First-principles data

Compound  Symmetry  Theory  Bulk modulus [GPa]
MnPd5Si  P4/mmm  r2SCAN+rVV10  175
AlVO3  R3c  r2SCAN+U  233
Cu2InBSe4  I-4  GGA-PBEsol  78
orthorhombic ErMnO3  -  r2SCAN+U  181
LuAuO2  R-3m  r²SCAN  134
Ca9Ge3O2  P-3m1  r²SCAN  52
Cr3Au5  Cmmm  r2SCAN+rVV10  142
CaTb2Zn3  P4/mmm  r2SCAN+rVV10  55
Co3CuAl4  P4/mmm  r²SCAN  165
Cu2AuAsTe4  I-42m  r2SCAN+rVV10  60
Mn15Ni16Ru  Fm-3m  r²SCAN  156
HfNi4Au  F-43m  r²SCAN  211